Computed values

crystal; case; method; remark; result
amorphous form of InGaZnO4; O atom (bonded to 1 In and 2 Ga at 1.83 to 2.24 Å), non-defective cell, melt-quench realization 8; HSE06 on r2SCAN geometries; "such values missed their lab check; a learned potential made the glass"; quadrupole coupling C_Q of ¹⁷O 4.85 MHz
4H-SiC; interstitial F neighboring a Si-site vacancy (F_i–V_Si), 4H polytype, charge -2, spin 1/2, on the quasi-cubic site of Si, about Cs symmetry, nucleus: Si with 4 C at 1.86 to 1.89 Å, 4.55 Å from the atom with the most spin, mean of 2 alike; DD-PBE0 on HSE06 geometries; -; net spin on the atom (in its Voronoi cell) 0.007 electrons
polar orthorhombic (Pca21) Hf0.5Zr0.5O2 with Sm on 18.8% of the cation sites and compensating vacancies on 4.69% of the O sites; stress-free, one quasi-random Hf13Zr13Sm6O61 cell; r2SCAN+rVV10; "the polar phase is strongly distorted; a more distorted form of the stress-free polar phase is lower"; "effective coordination number of Sm 6.7; mean bond length of Sm 2.339 Å; effective coordination number of Hf 6.5; mean bond length of Hf 2.125 Å; effective coordination number of Zr 6.3; mean bond length of Zr 2.136 Å"
adsorbate-free Pt(111); one impact of a neutral 6.8 eV Xe atom, projectile launched 45° from the normal, aimed to miss one top-layer platinum atom by 0.88 Å and another by 1.29 Å, 0 K substrate; PBEsol molecular dynamics; "not checked against measurements; one trajectory, not a mean"; number of the slab's bonds left broken 0.00